mTASK gives a (101) slab of tetragonal Br1 Sb1 Sr2 [#141] (11.6 Å thick) (remark: doubtful) a calculated minimum direct energy gap of 2.746 eV.

rev-vdW-DF2 gives the neutral V_Se defect (next to 1 Cd, 2 Hg and 1 Zn) in monoclinic Cd1 Hg1 Se4 Zn2 [#6] (32-atom host supercell, chemical potentials taken from the elemental phases) (remark: doubtful: it includes the strain energy of another functional's geometry) a formation enthalpy of 0.7 eV.